DFT results

| formula | space group | method | result |
|---|---|---|---|
| Sr2PdPt | P21/m | r²SCAN | mean Bader charge on strontium atoms 1.32 e; mean Bader charge on palladium atoms -1.13 e; mean Bader charge on platinum atoms -1.52 e |
| C₁₆H₁₅N₃O₅ | #2 | r²SCAN+rVV10 | mean Bader charge on carbon atoms 0.31 e; mean Bader charge on hydrogen atoms 0.13 e; mean Bader charge on oxygen atoms -0.91 e; mean Bader charge on nitrogen atoms -0.78 e |